{"formula": "2H-WSe2", "case": "chlorine-vacancy pair (Cl(Se)–Vac(Se)), 2H polytype, at the measured lattice, charge +1, atom: Se with 3 W at 2.52 to 2.53 Å and 1 Cl at 3.25 Å, 3.2 Å from the defect", "xc": "r²SCAN ΔSCF", "remark": "such values missed their lab check, which had only other elements", "core-level Se 3d binding-energy shift (relative to the perfect crystal) [eV]": 0.48, "initial-state part of the Se 3d shift (relative to the perfect crystal) [eV]": 0.50, "final-state (screening) part of the Se 3d shift (relative to the perfect crystal) [eV]": -0.02}
{"formula": "bare ruthenium(0001)", "case": "reaction iPrOH → C3H7O* + H* (by C-H scission; iPrOH = isopropanol), 1.01 nm² cell", "xc": "RPBE//r²SCAN+rVV10", "remark": "r2SCAN+rVV10 missed its lab check on barriers", "activation barrier (from the adsorbed state) [eV]": 0.89, "transition-state energy (relative to the separated reactants) [eV]": 0.92}